[DFT-PBEsol] trigonal W5S6 in P-31c, trigonal, keeping the Cr5S6 lattice: calculated band gap = 0.0 eV